formula, symmetry, theory, result, expt.
Ag2AsPSe4, "P1, triclinic", r2SCAN+rVV10 shifted to the HSE06 gap, "n(0) 2.86; electronic part of the relative permittivity (εel) 8.17; real refractive index (589 nm) 3.30; long-wavelength birefringence 0.298; 589 nm birefringence 0.490; E_onset (direct absorption, α = 1/μm) 2.35 eV", -
InF (indium fluoride), "Aem2, orthorhombic", r2SCAN+rVV10 shifted to the HSE06 gap, "n(0) 2.75; electronic part of the relative permittivity (εel) 7.54; real refractive index (589 nm) 3.44; long-wavelength birefringence 0.432; 589 nm birefringence 1.000; E_onset (direct absorption, α = 1/μm) 2.35 eV", -
CaCdCl2H2O2, "P3m1, trigonal", r2SCAN+rVV10 shifted to the HSE06 gap, n(0) 1.76; electronic part of the relative permittivity (εel) 3.08; real refractive index (589 nm) 1.78; long-wavelength birefringence 0.008; 589 nm birefringence 0.012; Abbe no. 44, -
TlHgMnCl5, C2/c, r2SCAN+U+rVV10 shifted to the HSE06 gap, n(0) 1.93; electronic part of the relative permittivity (εel) 3.72; real refractive index (589 nm) 1.99; long-wavelength birefringence 0.049; 589 nm birefringence 0.057; Abbe no. 18, -
AgIrO8S2, "C2/m, monoclinic", r2SCAN shifted to the HSE06 gap, n(0) 1.84; electronic part of the relative permittivity (εel) 3.40; real refractive index (589 nm) 1.88; long-wavelength birefringence 0.052; 589 nm birefringence 0.062; Abbe no. 34, -
NaPr2OsO6 (sodium praseodymium osmium oxide), "P21/c, monoclinic", r2SCAN shifted to the HSE06 gap, "n(0) 2.14; electronic part of the relative permittivity (εel) 4.57; real refractive index (589 nm) 2.22; long-wavelength birefringence 0.081; 589 nm birefringence 0.116; E_onset (direct absorption, α = 1/μm) 2.76 eV", -
Li3DyEr2S6, C2/m, r2SCAN shifted to the HSE06 gap, n(0) 2.32; electronic part of the relative permittivity (εel) 5.39; real refractive index (589 nm) 2.43; long-wavelength birefringence 0.096; 589 nm birefringence 0.117; Abbe no. 16, -
MnFe3V2(PO4)6, P1, r2SCAN+U shifted to the HSE06 gap, n(0) 1.81; electronic part of the relative permittivity (εel) 3.28; real refractive index (589 nm) 1.86; long-wavelength birefringence 0.078; 589 nm birefringence 0.091; Abbe no. 22, -
C19H25NO8, "P1, triclinic", r2SCAN+rVV10 shifted to the HSE06 gap, n(0) 1.64; electronic part of the relative permittivity (εel) 2.68; real refractive index (589 nm) 1.66; long-wavelength birefringence 0.172; 589 nm birefringence 0.192; Abbe no. 31, -
F2HNa, "I4/mcm, tetragonal", r2SCAN shifted to the HSE06 gap, n(0) 1.35; electronic part of the relative permittivity (εel) 1.81; real refractive index (589 nm) 1.35; long-wavelength birefringence 0.035; 589 nm birefringence 0.035; Abbe no. 130, "F2HNa (R-3m): refractive index 1.331 (at 589 nm, greatest principal value)"
C32H30N2O8, P1, r2SCAN+rVV10 shifted to the HSE06 gap, n(0) 1.75; electronic part of the relative permittivity (εel) 3.06; real refractive index (589 nm) 1.80; long-wavelength birefringence 0.214; 589 nm birefringence 0.257; Abbe no. 17, -
Cs4BiSbCl12, I41/amd, r2SCAN+rVV10 shifted to the HSE06 gap, "n(0) 1.91; electronic part of the relative permittivity (εel) 3.66; real refractive index (589 nm) 1.78; long-wavelength birefringence 0.025; 589 nm birefringence 0.043; E_onset (direct absorption, α = 1/μm) 1.41 eV", -